Calculated properties

At the DFT-PBE level, the (100) surface of CuCrF4 (Cmmm) (6.8 Å film) shows a ⟨dNN⟩ of 1.965 Å, a film thickness (nucleus to nucleus) of 6.204 Å and a shortest interatomic contact of 1.916 Å.